Calculated properties

crystal & space group & functional & remark & E$_f$ [eV atom⁻¹] \\
\hline
Mg3 S1 Se2 Te3 Zn3 & Pm & r2SCAN-L & doubtful: it includes the strain energy of another functional's geometry & -0.92 \\